Computed values

With r2SCAN shifted to the HSE06 gap, we obtain for Fe(N2H4)(PO4) [Pccn] an absorption threshold for vertical transitions at α = 1 μm⁻¹ of 3.45 eV, a calculated absorption onset relative to the band gap of 0.04 eV, an absorption threshold for vertical transitions at α = 10 μm⁻¹ of 3.85 eV, a direct absorption coefficient at 589 nm of 0.00 per μm and a maximum theoretical PV efficiency for a 0.5-micrometer-thick absorber (direct absorption only) of 1.5 %. Calculations on La3Cu4As4O2 [I4/mmm] with DFT-r2SCAN yield a first-neighbor distance r(La–O) of 2.38 Å, a first-neighbor distance r(Cu–As) of 2.42 Å and a first-neighbor distance r(La–As) of 3.18 Å. Calculations on lanthanum iridium tin germanide (La4Ir2Sn3Ge2) [C2/m] with DFT-r2SCAN yield a La 5d orbital occupancy per atom of 2.2, a barycentre of the filled part of the La 5d band referenced to the Fermi energy of -2.18 eV, a La 4f orbital occupancy per atom of 0.2, a barycentre of the filled part of the La 4f band referenced to the Fermi energy of -1.60 eV, an Ir 5d orbital occupancy per atom of 8.0 and a barycentre of the filled part of the Ir 5d band referenced to the Fermi energy of -2.67 eV. Calculations on SmTbO2Se [P3m1] with DFT-HSE06 (remark: 4f levels left out) yield a calculated Eg (direct) of 3.45 eV. With r2SCAN+rVV10, we obtain for C2H6N4S [P-1] a C 2p orbital occupancy per atom of 2.0, a barycentre of the filled part of the C 2p band referenced to the valence band edge Ev of -4.85 eV, a H 1s orbital occupancy per atom of 0.5, a barycentre of the filled part of the H 1s band referenced to the valence band edge Ev of -7.96 eV, a N 2p orbital occupancy per atom of 4.0 and a barycentre of the filled part of the N 2p band referenced to the valence band edge Ev of -4.90 eV. With DFT-r2SCAN, we obtain for NaFe4Sb12 skutterudite a formation energy per atom of -0.02 eV/atom. With r2SCAN+rVV10, we obtain for barium lutetium yttrium sulfide (Ba3LuYS6) [R-3c] a mean Ba Bader volume of 26.6 Å^3, a mean Lu Bader volume of 13.1 Å^3, a mean Y Bader volume of 15.5 Å^3 and a mean S Bader volume of 31.4 Å^3. Calculations on the La-Co-Au compound La2CoAu [Amm2] with DFT-r2SCAN yield an electronic density of states N(EF) with SO coupling of 0.64 per eV per atom.